Computed values

When a neutral Pd-on-Pt antisite (next to 8 Fe and 4 Pt) in Fe5Pt4Pd (C2/m) (30-atom cell, from the pure elements) is calculated with PET-OMat-S (machine-learned potential), the ΔEf is 0.31 eV.
We ran r2SCAN+SOC on neutral Cu_Pt (next to 8 Al and 2 Ir) in IrPt₂CuAl₈ (C222) (36 atoms per supercell, pure elements as reference) (remark: doubtful: it includes the strain energy of another functional's geometry) and found that its ΔEf is 1.17 eV.
We ran DFT (LDA) on neutral V_Al (next to 3 P and 1 Sb) in Al₂PSb (R3m) (72 atoms per supercell, pure elements as reference) (remark: doubtful: it includes the strain energy of another functional's geometry) and found that its ΔEf is 3.28 eV.
We ran DFT (PBEsol) on neutral Hᵢ in trisilver phosphate (Ag₃PO₄) (R3c) (32 atoms per supercell, pure elements as reference) and found that its ΔEf is 0.11 eV.
When a neutral Sr vacancy in SrPt2Cd4 (P42/mnm) (28-atom cell, from the pure elements) is calculated with hybrid DFT (HSE06) (remark: doubtful: it includes the strain energy of another functional's geometry), the ΔEf is 3.55 eV.
We ran DFT (PBEsol) on neutral Fᵢ in SnGe₂ (Pmm2) (in the tin-rich limit, using a cell of 24 atoms) and found that its ΔEf is -2.28 eV.
We ran DFT (PBEsol) on neutral In_Ag in AgCuIn₄ (Cccm) (36 atoms per supercell, pure elements as reference) (remark: doubtful) and found that its ΔEf is 0.73 eV.
We ran DFT (PBEsol) on neutral Cu_Ir in IrCo₃Ag₃Cu (P-4m2) (32 atoms per supercell, pure elements as reference) and found that its ΔEf is -0.79 eV.
We ran r2SCAN+rVV10 on neutral V_O (site 4 of 7) in Cd₃Zn₄O₇ (Cm) (28 atoms per supercell, pure elements as reference) and found that its ΔEf is 3.21 eV.
We ran SG4 on neutral Kᵢ in barium silicide (BaSi₂) (P4₃32) (in the silicon-rich limit, using a cell of 24 atoms) and found that its ΔEf is 4.57 eV.
We ran DFT (r2SCAN) on a neutral Ga-on-P antisite (next to 2 Ga and 2 In) in InGa6P2As5 (Cm) (28-atom cell, from the pure elements) and found that its ΔEf is 2.39 eV.
We ran r2SCAN+D3(BJ) on a neutral O vacancy (site 3 of 7) in Rb2Ti6O13 (C2/m) (42-atom cell, from the pure elements) and found that its ΔEf is 6.09 eV.
We ran BEEF-vdW on neutral Mg_Au (4-fold site) in Sr₂MgAu₃Al₄ (P-4m2) (30 atoms per supercell, pure elements as reference) (remark: doubtful: it includes the strain energy of another functional's geometry) and found that its ΔEf is 1.22 eV.
We ran DFT (PBEsol) on a neutral O interstitial in Ge2STe (Cc) (32-atom cell, from the pure elements) and found that its ΔEf is -1.01 eV.
When neutral V_Te (5-fold site) in BaCaZnTe₃ (Cmcm) (36 atoms per supercell, pure elements as reference) is calculated with DFT (PBEsol), the ΔEf is 2.44 eV.
We ran hybrid DFT (HSE06) on neutral Zr_Nb in ZrNbO₄ (C2/m) (36 atoms per supercell, pure elements as reference) (remark: doubtful: it includes the strain energy of another functional's geometry) and found that its ΔEf is -2.24 eV.
We ran SevenNet-l3i5+D3(BJ) (machine-learned potential) on a neutral Br vacancy in CsCdCl2Br (P4/mmm) (40-atom cell, from the pure elements) and found that its ΔEf is 1.88 eV.
We ran DFT (r2SCAN) on a neutral O vacancy (site 1 of 8) in Mg5Zn3O8 (P3m1) (48-atom cell, from the pure elements) and found that its ΔEf is 4.75 eV.
We ran r2SCAN+SOC on neutral V_Se (next to 3 Cd and 1 Pb) in PbCd₃Se₃Te (Pmm2) (32 atoms per supercell, pure elements as reference) (remark: doubtful: it includes the strain energy of another functional's geometry) and found that its ΔEf is 2.67 eV.
We ran hybrid DFT (HSE06) on a neutral Te vacancy (site 2 of 6) in Cd5HgTe6 (P1) (24-atom cell, from the pure elements) and found that its ΔEf is 2.04 eV.
When neutral V_Si (6-fold site) in Co₆ZrSi₄ (P-6m2) (33 atoms per supercell, pure elements as reference) is calculated with hybrid DFT (HSE06) (remark: doubtful: it includes the strain energy of another functional's geometry), the ΔEf is -0.38 eV.
When neutral Nb_Y in yttrium orthoniobate (YNbO₄) (P2/c) (24 atoms per supercell, pure elements as reference) is calculated with r2SCAN+rVV10, the ΔEf is 5.30 eV.
When a neutral Al interstitial in La2Pt4AlSi3 (C222) (30-atom cell, from the pure elements) is calculated with DFT (r2SCAN), the ΔEf is 1.78 eV.
When neutral Ni_Ga (4-fold site) in Y₂Ni₄Ga₃Si (P-4m2) (30 atoms per supercell, pure elements as reference) is calculated with DFT (PBEsol), the ΔEf is 0.87 eV.
When neutral Co_Al (site 1 of 3) in TiCo₆Al₅ (Cmmm) (36 atoms per supercell, pure elements as reference) is calculated with r2SCAN+rVV10 (remark: doubtful: it includes the strain energy of another functional's geometry), the ΔEf is 0.80 eV.
When neutral V_Rh in Ti₅Rh₃ (Im-3m) (in the rhodium-rich limit, using a cell of 32 atoms) is calculated with hybrid DFT (HSE06) (remark: doubtful: it includes the strain energy of another functional's geometry), the ΔEf is 3.03 eV.
When a neutral Se vacancy (5-fold site) in Co9Se8 (I4/mmm) (34-atom cell, Co-rich) is calculated with PET-OMat-S (machine-learned potential), the ΔEf is 3.22 eV.
When neutral In_Sc (site 3 of 3) in Sc₃InGa₂N₆ (Amm2) (24 atoms per supercell, pure elements as reference) is calculated with DFT (PBEsol), the ΔEf is 4.42 eV.
When a neutral Mo vacancy in Mo2CoNi (P4/mmm) (32-atom cell, from the pure elements) is calculated with DFT (PBEsol), the ΔEf is 2.29 eV.
We ran rev-vdW-DF2 on a neutral Ca interstitial in Ca2Ir4ZnP3 (P-4m2) (30-atom cell, from the pure elements) (remark: doubtful: it includes the strain energy of another functional's geometry) and found that its ΔEf is 3.79 eV.
We ran PET-OMat-S (machine-learned potential) on neutral Ca_Sr in SrCa₂LaIr (P4/mmm) (30 atoms per supercell, pure elements as reference) and found that its ΔEf is 0.02 eV.
When a neutral O interstitial in PbFe2HfO6 (Amm2) (30-atom cell, from the pure elements) is calculated with DFT (r2SCAN) (remark: not the ground state; doubtful: it includes the strain energy of another functional's geometry), the ΔEf is 0.36 eV.